DFT results

layered hexagonal (held flat) GaN with Gd on 33.3% of the cation sites (clamped to the wurtzite phase's (0001) plane at -2% biaxial strain, one quasi-random Ga32Gd16N48 cell) was studied in LDA (remark: not checked against measurements), where its energy difference from the wurtzite film, E − E_film(wurtzite) equals 408.9 meV per formula unit.

layered hexagonal (held flat) AlN with Y on 8.33% of the cation sites (clamped to the wurtzite phase's (0001) plane at -1% biaxial strain, one quasi-random Al44Y4N48 cell) was studied in LDA (remark: not checked against measurements), where its energy difference from the wurtzite film, E − E_film(wurtzite) equals 454.2 meV per formula unit.

Within r2SCAN+rVV10, GaN in the flat-layer P6_3/mmc-type hexagonal structure (planarity imposed), with Zn on 8.33% and Hf on 8.33% of cation sites (εxx = εyy = +2% referred to the wurtzite phase's (0001) plane, one SQS realization, Ga40Zn4Hf4N48) (remark: not checked against measurements) is found to have an energy difference from the wurtzite film, E − E_film(wurtzite) of 359.3 meV per formula unit.